pristine (0001) facet of β-phase Si3N4, Pt atom (in C8H12Pt; bonded to 3 C, and to N of the surface) of reacted Pt(MeCp)Me3 (split into C9H15Pt (on N and Si) and H (on N)), coverage 0.67 per nm²
functional: HSE06 ΔSCF on r²SCAN+rVV10 geometries
remark: its lab check passed, but had no case like this; the surface is metastable, as it has a lower form; its calibration, in a metal, may not carry over; other products may be lower; less sure for a transition metal in a compound
Pt 4f7/2 core-level binding energy (CLBE, from the surface's pre-adsorption vacuum level, aligned to one measured peak): 78.93 eV

adsorbate-free Pt(111), surface Pt atom (bonded to 9 Pt, and to W of the adsorbate; 0.1 Å above the adsorbate-free surface's top heavy atom; one of 3 alike) beside the adsorbed product of the step WCl4* → WCl3* + Cl* (earlier: WCl5 dissociates at its bond to Cl), coverage 0.94 per nm²
functional: RPBE ΔSCF on r²SCAN+rVV10 geometries
remark: its lab check passed, but had no case like this; the program warned about the relaxation's electronic state; the product may have lower forms
Pt 4f7/2 core-level binding energy (CLBE, Fermi-level reference, aligned to one measured peak): 71.40 eV
XPS chemical shift of Pt 4f7/2 from the substrate component: 0.34 eV

amorphous InGaZnO4 with 6.9 OH per nm², Pt atom (bonded to 4 C, and to 2 O of the surface) of intact adsorbed Pt(MeCp)Me3, coverage 0.86 per nm²
functional: HSE06 ΔSCF on r²SCAN+rVV10 geometries
remark: its lab check passed, but had no case like this; one small patch, and a learned potential made the glass; the surface is metastable, as it has a lower form; partly dissociated, with a bond stretched by over 18%; its calibration, in a metal, may not carry over; a bond of the surface opens; less sure for a transition metal in a compound
Pt 4f7/2 core-level binding energy (CLBE, from the surface's pre-adsorption vacuum level, aligned to one measured peak): 78.39 eV